Calculated properties

Formula  Space group  Method  Small-sphere absorption in water over the 400–700 nm range [μm²/μm³]  Small-sphere absorption in water over the 700–1350 nm range [μm²/μm³]
monoclinic antimony arsenide  C2/m  r2SCAN+rVV10  7.1  1.9
tetragonal Ga4AuSr2Ge3  P-4m2  DFT (r2SCAN)  13  4.3